1. c-Si, defect pair of substitutional Zn and substitutional Se (Zn_{Si}–Se_{Si}), charge +1, spin 1/2, about Cs symmetry, nucleus: Si with 3 Si at 2.32 to 2.35 Å and 1 Zn at 2.40 Å, with the most spin, mean of 2 alike: DD-PBE0 on HSE06 geometries (remark: probably depends on the cell's size; the isotropic part lacks core polarization) Fermi-contact hyperfine coupling a for silicon-29 -37.8 MHz, anisotropic part b of the silicon-29 hyperfine interaction (where A∥ = a + 2b) -16.5 MHz
2. amorphous SiO₂ with a surface F coverage of 4.1 nm⁻², etch step (*O)3SiF + HCl(g) → (*O)2SiClF + *OH (HCl breaking the Si-O back bond), Si site, starting coordination 1 F (1.56 Å) + 3 O (1.61, 1.62, 1.64 Å), rupture of the 1.64 Å bond, lateral cell area 1.45 nm²: transition-state theory on HSE06-D3(BJ)//r²SCAN+rVV10 with a ωB97M-V cluster correction (remark: r2SCAN+rVV10 missed its lab check on barriers; one patch of a glass that a learned potential made; one site of one small amorphous model; the surface is metastable, as it has a lower form) log10 of the elementary-step rate per free surface site in s⁻¹ from the gas at p = 1 Torr and T = 25 °C -20.5, log10 of the elementary-step rate per free surface site in s⁻¹ from the gas at p = 1 Torr and T = 250 °C -10.7, log10 of the elementary-step rate per free surface site in s⁻¹ from the gas at p = 1 Torr and T = 600 °C -5.4, log10(k/s⁻¹) for barrier crossing from the adsorbed state at 25 °C -16.1, log10(k/s⁻¹) for barrier crossing from the adsorbed state at 250 °C -4.5, log10(k/s⁻¹) for barrier crossing from the adsorbed state at 600 °C 1.6
3. amorphous In2O3, one H2 molecule: r²SCAN+rVV10 (remark: not checked against measurements; a learned potential made the glass; for the intact gas, which may also react with the glass) median over 5 cells of the minimum solution energy (relative to the free gas, negative if bound) 0.36 eV, ZPE-corrected solution energy at the most stable site (relative to the free gas, negative if bound, median of 5 cells) 0.52 eV
4. Rh(C₂H₄)₂(2,4-pentanedionate) adsorbed on Rh(111) with a precoverage of 7.6 CO per nm², 1.57 nm² cell, acac: acetylacetonate: rev-vdW-DF2 shortest interfacial C–Rh bond, adsorbate C to surface Rh 2.17 angstrom, shortest interfacial O–Rh bond, adsorbate O to surface Rh 2.06 angstrom, longest Rh-C bond length in the adsorbate 2.16 angstrom, maximum C-C bond length within the adsorbate 1.51 angstrom, longest Rh-O bond length in the adsorbate 2.11 angstrom, longest C-O bond length in the adsorbate 1.40 angstrom